First-principles data

compound, symmetry, method, result
Pt7AuO16, C2/m, HSE06, largest atomic magnetic moment 0.37 μB; saturation magnetic polarisation Js 0.05 T; FM stabilisation energy against the most favourable competing order 1 meV per magnetic atom
Al9Mn2Ba, No. 191, r2SCAN, largest atomic magnetic moment 1.96 μB; saturation magnetic polarisation Js 0.20 T; absolute spin polarisation at the Fermi level 41 %; FM stabilisation energy against the most favourable competing order 40 meV per magnetic atom
Cu3Gd2, No. 64, r2SCAN, largest atomic magnetic moment 7.26 μB; saturation magnetic polarisation Js 1.89 T; absolute spin polarisation at the Fermi level 11 %; FM stabilisation energy against the most favourable competing order 13 meV per magnetic atom
YNi4Cu, P-6m2, r2SCAN, largest atomic magnetic moment 0.38 μB; saturation magnetic polarisation Js 0.18 T; absolute spin polarisation at the Fermi level 53 %; FM stabilisation energy against the most favourable competing order 12 meV per magnetic atom